formula, symmetry, system, theory, remark, result
Bi7SbSe12, "Pm, no. 6", -, r2SCAN+D3(BJ), -, "theoretical density 7.428 g cm⁻³; avg. NN distance r_NN 2.758 Å; length of lattice vector a 11.54 Å; unit-cell parameter b 4.103 Å; lattice parameter c 11.95 Å; ∠(a, c) of the conventional cell 90.29 degrees"
GaAl2N3, "Imm2, no. 44", pressurized to 9 GPa, GGA-PBEsol, -, lowest zone-center optical phonon frequency (negative if imaginary) 210.3 cm-1; average κ_L at 300 K 130.7 W/m-K; direction-averaged lattice contribution to the thermal conductivity at 300 K with every element isotopically pure 138.1 W/m-K
Ti3SSe5, "P3m1, no. 156", pressurized to 2 GPa, TASK, -, electronic density of states near the Fermi level (within about 0.2 eV) 0.162 states/eV per atom
Nb4SiGe3Se4, "I-42m, no. 121", -, DFT-LDA, doubtful: it includes the strain energy of another functional's geometry, mixing enthalpy with respect to P4/nmm NbSiSe and P4/nmm NbGeSe 13.38 meV atom⁻¹